Calculations on the initial uptake of tetrakis(dimethylamido)zirconium after the inhibitor acetylacetone (enol) (100 Pa; a full layer wherever it stays) on pair of bare Cu(111) and, as its reference, amorphous SiO₂ with 4.1 OH/nm² (10 Pa precursor partial pressure) with transition-state theory on optB88-vdW//r²SCAN+rVV10 (no better than guessing on published processes) (remark: r2SCAN+rVV10 missed its lab check on sticking probabilities; first steps on ideal surfaces, not a film's selectivity; one patch of a glass that a learned potential made; the slab has a lower form; this approach missed its lab check on selectivity; uptake on Cu(111) may be too high; uptake on SiO2 may be too high) yield a log10 of the uptake rate ratio of Cu(111) to SiO₂ at 150 °C of 0.0, a log10 of the uptake rate ratio of Cu(111) to SiO₂ at 250 °C of -0.1 and a log10 of the uptake rate ratio of Cu(111) to SiO₂ at 350 °C of -0.9.